DFT-r2SCAN predicts that trigonal Y2Au6Ga (P-3m1) has a real part of the dielectric constant at a wavelength of 633 nm of -16 and an imaginary part of the relative permittivity at 633 nm of 19.